DFT results

| Compound | Case | Method | Remark | Result |
|---|---|---|---|---|
| (NH₂ + H)/AlN(101̄0) (one Al-NH₂ bond per top Al, one N-H bond per top N) | Al atom (in AlBr2; bonded to 2 Br, and to 3 N of the surface) of the adsorbed product of the step N-H* + AlBr3 → N-AlBr2* + HBr, at a coverage of 1.08/nm² | r²SCAN on r²SCAN+rVV10 geometries | the product may have lower forms | Bader charge of Al (ground state) 2.38 e; Bader charge of Al (with the core hole, counting its charge) 2.42 e; adsorbate's gain of Bader electrons with the core hole (which overstates the charge transfer) 0.49 |
| clean (0001) face of Al₂O₃ in the alpha phase | surface Al atom (bonded to 3 O, and to C of the adsorbate; 0.3 Å above the adsorbate-free surface's top heavy atom) beside reacted CF2 (split into CF (on Al and O) and F (on Al)), at a coverage of 0.73/nm² | r²SCAN on r²SCAN+rVV10 geometries | other products may be lower | Bader charge of Al (ground state) 2.45 e; Bader charge of Al (with the core hole, counting its charge) 2.80 e |
| bare, unpassivated (110) RuAl | surface Al atom (bonded to 6 Ru and 3 Al, and to O of the adsorbate; 0.1 Å above the adsorbate-free surface's top heavy atom) beside intact adsorbed COS, at a coverage of 1.00/nm² | r²SCAN on r²SCAN+rVV10 geometries | at best metastable, as a reacted form is lower | Bader charge of Al (ground state) 2.00 e; Bader charge of Al (with the core hole, counting its charge) 0.86 e |